Within rev-vdW-DF2, the surface reaction Mo(CH2CHCHCH2)2(CH2CHCHCH)_ads → Mo(CH2CHCHCH2)2_ads + CH2CHCHCH_ads over Mo(110) is found to have a Mo-C distance in the transition state (breaking bond) of 3.90 Å, a magnitude of the transition state's imaginary frequency (rigid slab) of 65 cm-1, a net Bader charge on the adsorbate in the transition state of -3.39 e and a zero-point correction to the forward barrier of -0.09 eV.